Computed values

Ti4ZnRh [P4/nmm], +1.5% uniaxial strain along [110]; GGA-PBEsol; density of states N(E) averaged over approximately EF ± 0.4 eV 0.747 states/eV per atom; strain-induced change in total energy 1.416 meV atom⁻¹; stress along the uniaxial loading direction (positive for tension) 2.327 GPa
CuPt6Cr [P4/mmm], ordered P4/mmm structure with 33% unlike-atom pairs; r²SCAN; density of states N(E) averaged over approximately EF ± 0.4 eV 0.970 states/eV per atom; spin polarization near the Fermi level 22.13 %; maximum local spin moment 2.677 Bohr magnetons